Computed values

Compound	Symmetry	System	Functional	Remark	⁹¹Zr quadrupole coupling constant CQ [MHz]
monoclinic ZrO₂	P2₁/c, monoclinic	substitutional chlorine impurity at the oxygen site next to a substitutional fluorine impurity at the oxygen site (ClO–FO), charge -1, spin 1/2, on the O site with 3 Zr at a mean 2.09 Å and the O site with 3 Zr at a mean 2.09 Å, about C1 symmetry, nucleus: Zr with 5 O at 2.11 to 2.27 Å, 1 F at 2.35 Å and 1 Cl at 2.41 Å, 4.52 Å from the atom with the most spin	PBEsol on HSE06 geometries	not checked against measurements; this charge is never the stable one	-38.7